First-principles data

Q: What does r2SCAN meta-GGA give for MnRh2Pt (I-4m2)?
A: The Vzz(Mn) is 0.27 ×10²¹ V/m², the (Vxx − Vyy)/Vzz at the Mn site is 0.00, the magnitude of the Mn quadrupole coupling constant is 2.17 MHz and the highest ν_NQR(Mn) is 0.651 MHz.

Q: What does HSE06 hybrid DFT give for triclinic C8H8N8S2Zn (P-1)?
A: The calculated Eg is 4.78 eV.